Formula & System & Method & Remark & Most stable charge state over the full Ge bandgap [e] \\
\hline
Ge DB with Ge_2O backbonding near the Al$_{2}$O$_{3}$/Ge(001) interface & distance from interface 1 0.8 Å, within Ge, upper (001) face adjoining Al$_{2}$O$_{3}$ & TASK & one site in one model; shallow levels aren't counted & -1 \\
Ge dangling bond (backed by three Ge) with added H near the interface of nitrided GeO2 on Ge(001) & at a depth of 0.9 Å in the Ge from interface 2 & r2SCAN meta-GGA & one site in one model; shallow levels aren't counted; a lower structure may be missing & 0.00 \\
Ge dangling bond (backed by two Ge and one O) with P in place of the Ge near the interface of HfO2 on Ge(001) & interface 2 (lower Ge(001) face in contact with HfO$_{2}$), 0.3 Å into the Ge & r2SCAN meta-GGA & one site in one model; shallow levels aren't counted & 0.00 \\